Calculated properties

At the DFT (LDA) level, a neutral O_i center in CaIrCoSi2 [I-4m2, tetragonal] (simulation box of 25 atoms) shows an electronic density of states near the Fermi level (within about 0.4 eV) of 0.401 states/eV per atom.